First-principles data

At the GGA-PBEsol level, AlInPAs (P3m1) shows a single-crystal elastic constant C13 of 37.13 GPa, a single-crystal elastic constant C33 of 140.4 GPa, a single-crystal elastic constant C44 of 27.44 GPa, an isotropic Poisson ratio (VRH) of 0.290, a Vickers hardness H_V from an empirical formula of 5.077 GPa and a polycrystalline longitudinal elastic wave velocity v_l of 5.149 km s⁻¹.